Q: What does GGA-PBE give for Fe6ZnSn (P2/m)?
A: The density is 8.040 g/cm³, the mean distance to the nearest neighbour is 2.480 Å, the lattice constant a is 2.682 Å, the lattice constant b is 7.970 Å, the lattice constant c is 5.175 Å and the β of the conventional cell is 104.2 °.